Simulation summary

At the r2SCAN level, an O atom (bonded to 1 In and 2 Zn; 3.35 Å from the defect) at interstitial H (charge +1; as a hydroxyl; nearest metals Ga at 2.4 Å, Zn at 2.5 Å, Zn at 2.7 Å, Zn at 2.7 Å and Zn at 3.2 Å) in low-density amorphous structure of InGaZnO$_4$ at 4.75 grams per cubic centimetre (remark: not checked against measurements; a learned potential made the glass; without the cell's charged background, about 0.2 eV higher per unit of positive charge; with the core hole its sign may differ) shows an O 1s XPS binding energy shift (initial-state approximation) referenced to the mean of all O sites in the defect-free film of 0.12 eV and an O 1s binding energy shift without final-state effects, relative to the same atom in the absence of the defect of 0.19 eV.